Calculated properties

r²SCAN+rVV10 run on Cd0.75Ag0.25S in P63mc, random alloy finished: atomic volume = 24 Å^3/atom
r²SCAN+rVV10 run on HgPdBr4 in P21/c finished: atomic volume = 28 Å^3/atom
r²SCAN run on Mn3.75V1.25SiB2 in I4/mcm, random alloy finished: atomic volume = 10 Å^3/atom
r²SCAN+rVV10 run on Sr2P in P-3m1 finished: atomic volume = 43 Å^3/atom
r²SCAN+rVV10 run on PaO2Br in Cmcm finished: atomic volume = 21 Å^3/atom
r²SCAN run on AlxRh1−xP (x = 0.633) in F-43m, disordered solid solution finished: atomic volume = 19 Å^3/atom
r²SCAN+rVV10 run on CdS0.1Te0.9 in P63mc, random alloy finished: atomic volume = 34 Å^3/atom
r²SCAN run on Ga0.633As0.367P in F-43m, random alloy (remark: The cell didn't keep the structure that is given, since its atoms moved up to 0.9 Å from their sites and it was strained by 7%, so its values are those of a distorted form) finished: atomic volume = 21 Å^3/atom
r²SCAN+rVV10 run on Ba1.125Sr1.875GeO in Pnma, random alloy finished: atomic volume = 27 Å^3/atom
r²SCAN run on NbxAl1−xB2 (x = 0.25) in P6/mmm, disordered solid solution finished: atomic volume = 9 Å^3/atom
r²SCAN run on Lu2Ru0.5Sn1.5O7 in Fd-3m, random alloy finished: atomic volume = 12 Å^3/atom
r²SCAN run on LuV0.5P0.5O4 in I41/amd, random alloy finished: atomic volume = 12 Å^3/atom
r²SCAN run on Nb2C in P-3m1 finished: atomic volume = 14 Å^3/atom
r²SCAN run on CaAl2Ga2O7 in C2/c, disordered solid solution finished: atomic volume = 13 Å^3/atom
r²SCAN+rVV10 run on InxAl1−xP (x = 0.369) in F-43m, disordered solid solution finished: atomic volume = 22 Å^3/atom
r²SCAN run on Cu2Cd0.75Zn0.25GeSe4 in I-42m, disordered solid solution finished: atomic volume = 23 Å^3/atom